Simulation summary

Crystal & Space group & System & Method & Calculated energy band gap [eV] & experiment \\
\hline
La3In4Ge2 & C2/m & +1.5% biaxial strain in the (001) plane & DFT-HSE06 & 0.00 & - \\
WFe2Ni & P4/mmm & -1.6% biaxial strain in the (001) plane & PBEsol+DMFT & 0.00 & - \\
SrCaPb2S4 & Imma & - & r2SCAN0 & 3.73 & - \\
TaMo3Se6Te2 & Cm & - & DFT-r2SCAN & 0.00 & - \\
ordered Sn$_{0.2}$Ge$_{0.8}$Te & Cm & [100] axis strained uniaxially by +2% & PBE0@PBE & 1.08 & - \\
IrNiPd4 & Amm2 & +1.5% biaxial strain in the (001) plane & DFT-PBEsol & 0.00 & - \\
Mg$_{6}$SnAl & P4/mmm & using the Mg$_{6}$GaAl cell parameters & OFR2 & 0.00 & - \\
Ge$_{2}$Sn$_{2}$Se$_{3}$Te & P4mm & - & B1WC & 0.65 & - \\
Zr$_{4}$ZnC$_{2}$Bi & P-6m2 & - & MS0 & 0.00 & - \\
W$_{2}$MoSe$_{6}$ & P-6m2 & -1.5% (0001) biaxial strain & r2SCAN+D3(BJ) & 1.18 & - \\
Ca$_{3}$N$_{2}$ & P6$_{3}$/mmc & - & DFT-r2SCAN & 1.06 & Ca3N2 (α, anti-bixbyite, Ia-3): band gap 1.55 eV \\
Al7Sb5As2 & R3m & +1% biaxial strain in the (0001) plane & TPSSh & 1.17 & - \\